rhombohedral KNbS3 (R3m)
functional: GGA-PBE
electron effective mass m*: 0.44 m₀